Task: estimate the DFT-PBEsol result for the (10-10) face of NbVInC (P6_3mc).
Answer: surface energy 2.0 J m⁻²